DFT results

| compound | symmetry | system | functional | remark | mean electron effective mass [m_e] |
|---|---|---|---|---|---|
| MoSSe | - | atomically thin sheet, both in-plane lattice constants changed by +2% | rSCAN | - | 0.43 |
| MgCdZn2O4 | Ima2 | - | PBEsol+U | - | 0.20 |
| ordered W0.5Mo0.5S2 | C2/m | at p = 1.5 GPa | PBE+D3(BJ) | doubtful | 0.54 |
| Sn4ZrS8Se2 | P3m1 | under biaxial strain of +1% in the (0001) plane | LDA | - | 0.53 |
| CaZn5O6 | P31m | - | PBE | - | 0.21 |
| GaScP2O8 | P-4 | (001) in-plane biaxial strain of +2%, no out-of-plane cell relaxation | PBE | - | 0.71 |
| ordered GeS0.25Se0.75 | Pm | - | r2SCAN+rVV10 | - | 0.26 |
| Ba2CsPBr2 | P-6m2 | - | LAK | - | 0.42 |
| paraelectric lithium tantalate | - | - | r2SCAN | doubtful | 0.65 |
| Al2LiNaO4 | C2221 | - | PBEsol | - | 0.45 |
| AlSc5N6 | P31m | - | AM05 | - | 0.45 |
| RhMn4Li7O12 | C2 | - | r2SCAN | - | 2.36 |
| Cd10SSe8Te | Cm | - | PBEsol+D3(BJ) | - | 0.05 |
| Li3PS2Se2 | Fmm2 | - | PBE | - | 0.65 |
| SnSi5C6 | Cm | - | PBEsol | - | 0.30 |
| Ga6In2TeSe7 | P3m1 | +3.6% shear, axes [1-100] and [0001] | LDA | - | 0.07 |